First-principles data

cerussite (PbCO3) [Pnma], (010) surface, 7.7 Å film
functional: HSE06@PBE
calculated lowest direct bandgap: 5.133 eV
measured: bulk PbCO3 (Pnma): band gap = 4.4 eV

ZrHfN₂ [No. 166], (10-10) face, slab thickness = 5.5 Å
functional: r²SCAN
remark: doubtful: it includes the strain energy of another functional's geometry
E_surf: 2.67 J m-2

CaMgCdS3 [P-62m]
functional: PBE
calculated E_gap: 1.60 eV

Ga₂InScO₆ [No. 146]
functional: LDA
mean atomic volume: 10.5 A^3/atom

Co₄ScSm [No. 216]
functional: PBEsol
remark: doubtful
calculated E_gap: 0.00 eV

SnSiGe₂ [No. 8]
functional: PET-OMat-S (machine-learned potential)
mean atomic volume: 25.5 A^3/atom

Be3ZnSTeSe2 [Cm], (010) surface, 7.6 Å film
functional: LDA
calculated E_gap: 2.00 eV

NiSi (nickel monosilicide) [No. 59]
functional: optB86b-vdW
electronic DOS in a window of about ±0.2 eV centered on the Fermi energy: 0.279 states/eV per atom
Fermi-surface average of vF: 5.910 10⁵ m/s